First-principles data

Calculations on the reaction CH3NH* → CH3N* + H* on Ni/Si-terminated NiSi(010) (axes b < a < c) with r²SCAN+rVV10//rev-vdW-DF2 (remark: the same calculation in rev-vdW-DF2 missed its lab check) yield an activation barrier relative to the adsorbed reactant of 1.12 eV. With rev-vdW-DF2, we obtain for the reaction SiF4* → SiF3* + F* on Mo(321) (remark: this method missed its lab check; the saddle is mainly another motion than the bond's breaking) an activation barrier relative to the adsorbed reactant of 0.13 eV and a transition-state energy referenced to the vapor-phase reactant of -0.15 eV.